Computed values

BaAuSb [P63/mmc] by hybrid DFT (HSE06) → computed electronic band gap 0.0 eV
Pr-Au-Sn compound Pr3Au6Sn5 [Pmmn] by DFT (r2SCAN) (remark: 4f moments left out) → total magnetic moment per atom 0.0 Bohr magnetons per atom